Calculated properties

| compound | space group | functional | result |
|---|---|---|---|
| CsCuBrF2 | Cmcm | r2SCAN+U | F 2p orbital occupancy per atom 5.7; DOS-weighted average of E − E_VBM over occupied F 2p states -2.87 eV |
| Pd6PtIn2 | Fmmm | r²SCAN | In 5p orbital occupancy per atom 2.0; EF-referenced center of mass of the occupied In 5p partial DOS -3.97 eV |
| SrVHTeO6 | P21/c | r²SCAN | Te 5p orbital occupancy per atom 1.9; DOS-weighted average of E − E_VBM over occupied Te 5p states -3.90 eV; O 2p orbital occupancy per atom 4.9; DOS-weighted average of E − E_VBM over occupied O 2p states -2.13 eV |
| Sr2SnGeTe4 | P2/m | r2SCAN+rVV10 | Te 5s orbital occupancy per atom 1.8; DOS-weighted average of E − E_VBM over occupied Te 5s states -10.65 eV; Te 5p orbital occupancy per atom 4.8; DOS-weighted average of E − E_VBM over occupied Te 5p states -1.98 eV |
| BaAu | Fm-3m | r²SCAN | Ba 5p orbital occupancy per atom 6.0; EF-referenced center of mass of the occupied Ba 5p partial DOS -14.27 eV; Au 5d orbital occupancy per atom 9.9; EF-referenced center of mass of the occupied Au 5d partial DOS -4.69 eV |
| Ti4In2CN | P-3m1 | r²SCAN | C 2p orbital occupancy per atom 3.4; EF-referenced center of mass of the occupied C 2p partial DOS -3.63 eV; N 2p orbital occupancy per atom 4.1; EF-referenced center of mass of the occupied N 2p partial DOS -5.68 eV |
| Cs2CrI4 | I4/mmm | r2SCAN+U+rVV10 | Cs 5p orbital occupancy per atom 6.0; EF-referenced center of mass of the occupied Cs 5p partial DOS -8.85 eV; Cr 3d orbital occupancy per atom 4.7; EF-referenced center of mass of the occupied Cr 3d partial DOS -2.45 eV; I 5p orbital occupancy per atom 5.6; EF-referenced center of mass of the occupied I 5p partial DOS -2.76 eV |
| Cs2KGeBr5 | Cmc21 | r2SCAN+rVV10 | Ge 4p orbital occupancy per atom 1.7; Br 4p orbital occupancy per atom 5.6; DOS-weighted average of E − E_VBM over occupied Br 4p states -2.02 eV |
| NbVAu | Fmm2 | r²SCAN | Nb 4d orbital occupancy per atom 4.4; EF-referenced center of mass of the occupied Nb 4d partial DOS -2.06 eV; V 3d orbital occupancy per atom 3.9; EF-referenced center of mass of the occupied V 3d partial DOS -1.43 eV; Au 5d orbital occupancy per atom 9.6; EF-referenced center of mass of the occupied Au 5d partial DOS -5.34 eV |
| K3Ga2(PO4)3 | Pna2_1 | r²SCAN | P 3p orbital occupancy per atom 1.1; DOS-weighted average of E − E_VBM over occupied P 3p states -4.97 eV; O 2p orbital occupancy per atom 5.0; DOS-weighted average of E − E_VBM over occupied O 2p states -2.81 eV |
| RbCuBr2F | P2_1/m | r2SCAN+U+rVV10 | F 2p orbital occupancy per atom 5.7; DOS-weighted average of E − E_VBM over occupied F 2p states -3.09 eV |
| La2Rh4Ge3Bi | P-4m2 | r²SCAN | Ge 4s orbital occupancy per atom 1.4; EF-referenced center of mass of the occupied Ge 4s partial DOS -9.06 eV; Ge 4p orbital occupancy per atom 2.7; EF-referenced center of mass of the occupied Ge 4p partial DOS -3.43 eV; Bi 6s orbital occupancy per atom 1.6; EF-referenced center of mass of the occupied Bi 6s partial DOS -11.67 eV |
| TiTa2Rh5 | Pbam | r²SCAN | Ti 3d orbital occupancy per atom 2.7; EF-referenced center of mass of the occupied Ti 3d partial DOS -3.03 eV; Ta 5d orbital occupancy per atom 3.7; EF-referenced center of mass of the occupied Ta 5d partial DOS -3.78 eV; Rh 4d orbital occupancy per atom 8.3; EF-referenced center of mass of the occupied Rh 4d partial DOS -3.49 eV |
| TiMn2Co | F-43m | r²SCAN | Ti 3d orbital occupancy per atom 3.1; EF-referenced center of mass of the occupied Ti 3d partial DOS -2.21 eV; Mn 3d orbital occupancy per atom 5.6; EF-referenced center of mass of the occupied Mn 3d partial DOS -3.35 eV; Co 3d orbital occupancy per atom 7.8; EF-referenced center of mass of the occupied Co 3d partial DOS -2.37 eV |
| Na3GaP2 | Ibam | r²SCAN | Ga 4s orbital occupancy per atom 1.0; DOS-weighted average of E − E_VBM over occupied Ga 4s states -6.74 eV; Ga 4p orbital occupancy per atom 2.0; P 3p orbital occupancy per atom 4.3; DOS-weighted average of E − E_VBM over occupied P 3p states -1.50 eV |
| Zr3Sn4Sb2 | C2 | r²SCAN | Sb 5s orbital occupancy per atom 1.6; EF-referenced center of mass of the occupied Sb 5s partial DOS -9.80 eV; Sb 5p orbital occupancy per atom 3.3; EF-referenced center of mass of the occupied Sb 5p partial DOS -3.68 eV |